Simulation summary

[GAM] Ga2LaRh3 (P6/mmm), Ca(La) center, 1 out of 6: average DOS within approximately ±0.4 eV of the Fermi level = 0.584 states/eV per atom
[DFT (PBEsol)] Cu3SbSe4 (I-42m), Zr substituting for Sb, 1 in 4: average DOS within approximately ±0.4 eV of the Fermi level = 0.419 states/eV per atom
[hybrid DFT (HSE06)] InSbSn (P63mc), Mg(In) center, dopant: Mg, 25%: average DOS within approximately ±0.4 eV of the Fermi level = 0.304 states/eV per atom
[DFT (r2SCAN)] Cu6In6La (C2/m): average DOS within approximately ±0.4 eV of the Fermi level = 0.257 states/eV per atom